{"compound": "U2Ni3CuSi4", "space_group": "P-4m2, #115", "method": "DFT (r2SCAN)", "bare plasma frequency ω_pl [eV]": 2.05, "√⟨v_F²⟩ [×10⁵ m/s]": 1.99, "figure of merit ρ_0λ [×10⁻¹⁶ Ω m²]": 25.9, "lowest plasma frequency ω_p [eV]": 1.39, "largest principal plasma frequency [eV]": 2.31, "product of resistivity and electron mean free path along the most favourable axis [×10⁻¹⁶ Ω m²]": 22.0}